DFT results

- vacuum-separated ZrO₂ (110) slab containing 8 cation layers and constructed from the monoclinic structure (space group P21/c), bare 2×1 slab: r²SCAN+rVV10 (remark: not checked against measurements) distance between cation planes 1 and 2, counting inward from the surface (average of top and bottom faces) 1.269 angstrom, distance between cation planes 2 and 3, counting inward from the surface (average of top and bottom faces) 2.278 angstrom, distance between cation planes 3 and 4, counting inward from the surface (average of top and bottom faces) 1.438 angstrom, distance between cation planes 4 and 5, counting inward from the surface (average of top and bottom faces) 2.187 angstrom
- a free-standing (100) film of 6 cation layers cut from polar orthorhombic (Pca21) HfO2, polar axis c, with 1 × (O replaced by NH) on each face per 25 Å² cell: r²SCAN+rVV10 (remark: not checked against measurements) distance between cation planes 1 and 2, counting inward from the surface (average of top and bottom faces) 2.620 angstrom, distance between cation planes 2 and 3, counting inward from the surface (average of top and bottom faces) 2.630 angstrom, distance between cation planes 3 and 4, counting inward from the surface (average of top and bottom faces) 2.625 angstrom
- vacuum-separated Hf₀.₅Zr₀.₅O₂ (100) slab containing 6 cation layers and constructed from the monoclinic structure (space group P21/c), alternating Hf/Zr planes, under -3% in-plane biaxial strain, no adsorbates: r²SCAN+rVV10 (remark: not checked against measurements) distance between cation planes 1 and 2, counting inward from the surface (average of top and bottom faces) 2.291 angstrom, distance between cation planes 2 and 3, counting inward from the surface (average of top and bottom faces) 2.831 angstrom, distance between cation planes 3 and 4, counting inward from the surface (average of top and bottom faces) 2.322 angstrom